{"compound": "Hg2Zn", "space_group": "P63/mmc", "method": "r2SCAN+rVV10", "volume [Å³/atom]": 20.9}
{"compound": "V4Mo3Tc", "space_group": "No. 139", "method": "r2SCAN", "shear modulus [GPa]": 89, "Young's modulus [GPa]": 238}
{"compound": "CrIr3", "space_group": "No. 194", "method": "r2SCAN", "largest atomic moment [μB]": 1.94, "magnetisation [T]": 0.21, "size of the spin polarisation at Fermi level [%]": 45, "lead of parallel spins over the best other order [meV per magnetic atom]": 35}
{"compound": "2H-VS2", "space_group": "P63/mmc", "method": "r2SCAN+rVV10", "volume [Å³/atom]": 17.7}